Formula & Symmetry & Functional & Result & experiment \\
\hline
fluorite-type gadolinium dihydride & - & r²SCAN & shear elastic modulus 51.1 GPa; Young's modulus (Y) 126 GPa; Poisson ratio 0.24; density 7.15 g/cm3; bulk modulus 80.2 GPa; universal elastic anisotropy index 0.58 & density = 7.08 g/cm³ \\
triclinic V₄O₅F₇ & P1 & r2SCAN+U & energy above hull (E_hull) 25 meV atom⁻¹; density 3.52 g/cm3 & - \\
orthorhombic silver manganese tin sulfide AgMnSnS₄ & Imma & HSE06 & calculated bandgap energy 0.72 eV & - \\
Sc3Pd2Au2 & C2/m & r²SCAN & shear elastic modulus 33.7 GPa; Young's modulus (Y) 92.1 GPa; Poisson ratio 0.37; density 9.74 g/cm3; bulk modulus 114 GPa; universal elastic anisotropy index 1.3 & - \\
orthorhombic ZrCrAl intermetallic & Amm2 & r²SCAN & formation energy -0.28 eV/atom & - \\
tetragonal lithium barium tin selenide Li₂BaSnSe₄ & I-42m & r2SCAN+rVV10 & VB1–VB2 splitting 0.44 eV & - \\
monoclinic potassium sodium cerium chloride K₂NaCeCl₆ & P2₁/c & r2SCAN+U & energy above hull (E_hull) 27 meV atom⁻¹; density 2.54 g/cm3 & - \\
TlInI2 & Amm2 & r2SCAN+rVV10 & pressure coefficient of the band gap dE_g/dP -74.9 meV/GPa; calculated band gap volume deformation potential 1.42 eV; calculated volume deformation potential of the minimum direct band gap 1.45 eV; bulk modulus 18.9 GPa & - \\